First-principles data

Q: What does PBEsol+SOC give for a (11$\bar{2}$0) slab of NaFeH$_{3}$ in P6$_{3}$/mmc (5.0 Å thin film)?
A: The magnetic moment is 0.35 μB per atom.

Task: estimate the HSEsol result for a (10$\bar{1}$1) slab of Ta$_{6}$NbCo$_{6}$ in R$\bar{3}$m (8.4 Å thin film).
Answer: density of states within about 0.2 eV of the Fermi level 0.753 states/eV per atom